First-principles data

| crystal | space group | case | functional | remark | result |
|---|---|---|---|---|---|
| ordered NiGe0.25Si0.75 | R3 | ε_biax = -1.5% in the (0001) plane | MACE-MPA-0 (machine-learned potential) | - | energy relative to the unstrained cell 3.943 meV/atom; mean in-plane stress, positive in tension -3.686 GPa |
| GaIn5N6 | Pmm2 | +4.5% biaxial (001) strain at constant perpendicular cell length | DFT-PBE | - | energy relative to the unstrained cell 47.84 meV/atom; mean in-plane stress, positive in tension 10.09 GPa |
| ordered In0.5Ga0.5S | P-6m2 | uniaxial [0001] strain of +3% | PBE+D3 | - | energy relative to the unstrained cell 2.350 meV/atom; uniaxial stress, positive in tension 0.912 GPa |
| GaFe3O6 | R3 | +1% biaxial (0001) strain at constant perpendicular cell length | MACE-MPA-0 (machine-learned potential) | - | energy relative to the unstrained cell 2.527 meV/atom; mean in-plane stress, positive in tension 3.832 GPa |
| Eu2STe | P4/mmm | +2% uniaxial strain along [001], other dimensions held | MACE-MPA-0 (machine-learned potential) | - | energy relative to the unstrained cell 3.596 meV/atom; uniaxial stress, positive in tension 1.810 GPa |
| GaSb | I-4m2 | -2.25% strain along the [110] axis, no transverse cell relaxation | LAK | doubtful | energy relative to the unstrained cell 3.501 meV/atom |
| VSnO4 | Cmmm | +3.6% shear strain between [100] and [001] | PET-OMat-S (machine-learned potential) | - | energy relative to the unstrained cell 5.472 meV/atom; shear stress 4.303 GPa |
| Sn4Cu3Ag7Pd2 | Pm | -3.6% strain along the [001] axis, no transverse cell relaxation | DFT-PBEsol | doubtful | energy relative to the unstrained cell 12.35 meV/atom |
| YLuO3 | P3m1 | uniaxial [11-20] strain of +0.5% | DFT-PBE | - | energy relative to the unstrained cell 0.073 meV/atom; uniaxial stress, positive in tension 0.329 GPa |
| NiCoFe2 | P4/mmm | ε_biax = +1% in the (001) plane | MEAM (force field) | - | energy relative to the unstrained cell 0.802 meV/atom; mean in-plane stress, positive in tension 1.148 GPa |
| ordered Rb0.5Na0.5HO | Pm | +3% biaxial (001) strain at constant perpendicular cell length | DFT-r2SCAN | - | energy relative to the unstrained cell 4.019 meV/atom; mean in-plane stress, positive in tension 1.232 GPa |
| Ga3Nb3N8 | Pm | +2% biaxial strain in the (100) plane | DFT-PBE | - | energy relative to the unstrained cell 6.030 meV/atom; mean in-plane stress, positive in tension 3.454 GPa |
| SnPbCs2I6 | P4/m | ε_biax = -1% in the (001) plane | PET-OMAD-S (machine-learned potential) | - | energy relative to the unstrained cell 0.945 meV/atom; mean in-plane stress, positive in tension -0.335 GPa |
| 8H-SiC | P63mc | +1.5% uniaxial strain along [11-20] | GFN1-xTB (tight binding) | - | energy relative to the unstrained cell 2.740 meV/atom; uniaxial stress, positive in tension 5.165 GPa |
| Ti2Ni2Cu2Al9 | P3m1 | +2.25% shear strain between [0001] and [11-20] | PET-OMat-S (machine-learned potential) | - | energy relative to the unstrained cell 1.375 meV/atom; shear stress 1.287 GPa |
| ordered Ga0.25Al0.75N | Cm | ε_biax = -1.5% in the (001) plane | PET-OMAD-S (machine-learned potential) | - | energy relative to the unstrained cell 5.607 meV/atom; mean in-plane stress, positive in tension -5.736 GPa |